Simulation summary

excess fluorine atom in a-Ta4N5, before zero-point correction, for one supercell, atom in its lowest-energy position 2.09 Å, 2.25 Å and 2.40 Å from three nearby Ta atoms / PBEsol on rescaled r2SCAN geometries (remark: not checked against measurements; a most stable site has a host atom moved to another place, and a lower one may have been missed; a learned potential made the glass) / incorporation energy per atom at the most stable site (F2 gas reference) -4.22 eV
wurtzite AlN with Nd on 16.7% of the cation sites, stress-free, one quasi-random Al40Nd8N48 cell, uniform polarization reversal through the layered hexagonal structure / r2SCAN+rVV10 (remark: this method missed its lab check; real films switch at far lower fields) / forward intrinsic coercive field (maximum-slope estimate from the switching path) 36.9 MV/cm / homogeneous-switching coercive field from the path's steepest slope, backward 33.2 MV/cm
HBr_ads on molybdenum (110) / RPBE//rev-vdW-DF2 (remark: the same calculation in rev-vdW-DF2 missed its lab check) / adsorption energy (negative values indicate binding) 0.05 eV
monoclinic (P21/c) HfO2 with Tb on 12.5% of the cation sites and compensating vacancies on 3.12% of the O sites, stress-free, one quasi-random Hf28Tb4O62 cell / DFT (LDA) / one third of the trace of the static dielectric tensor at fixed strain 17.3 / smallest principal static relative permittivity, strain-clamped 14.9 / intermediate principal static κ at fixed strain 17.7 / largest principal low-frequency dielectric constant, clamped (fixed strain) 19.3
OH-covered monoclinic HfO2(-111) (2.3 terminal OH nm⁻², 2.3 bridging OH nm⁻²), band of the Hf-O stretch of OH bonded to Hf (mixed with the motion of the slab's own bonds; one mode per cell) at the reacting site before the step O-H* + HfBr4 → O-HfBr3* + HBr, 1.3 nm² supercell / r2SCAN+rVV10 (remark: not checked against measurements; less sure, as it couples to atoms that were held) / out-of-plane IR intensity per cell 3.2 km/mol
electron-impact ion-pair formation from gas-phase WF(NH2) giving W(NH2)⁺ and F⁻ / CCSD(T)//ωB97X-D3(BJ) (remark: not checked against measurements; a ground state's spin is unsure) / reaction threshold energy from thermochemistry at 0 K 9.53 eV
4H-silicon carbide in No. 186, C-N pair (C_i–N_i), 4H polytype, charge +1, Cs symmetry, local vibrational mode: the highest of 5 / PBEsol at r2SCAN's lattice / harmonic frequency ω 1602 cm⁻¹
InGaZnO4 (amorphous, quench rate = 270 K/ps), Ga atom (bonded to 5 O; to 4 O without the defect; 2.69 Å from the defect) at an O vacancy (charge 0; the missing O was bonded to 1 Ga and 2 Zn; nearest metals Ga at 1.5 Å, Zn at 1.7 Å, Zn at 1.9 Å, Ga at 2.7 Å and Ga at 2.7 Å) / DFT-r2SCAN (remark: not checked against measurements; a learned potential made the glass; includes a lasting rearrangement of the glass; with the core hole its sign may differ) / initial-state Ga 1s core-level shift (CLS) from the mean Ga binding energy in the defect-free film 0.13 eV / Ga 1s binding energy shift in the initial-state approximation, relative to the same atom without the defect 0.00 eV